1. Si2CN4 (silicon carbodiimide nitride) (No. 41), interstitial F atom (F_i): DD-RSH-CAM nearest-neighbour F–N distance, charge state +1 1.37 Å, nearest-neighbour F–Si distance, charge state -1 1.66 Å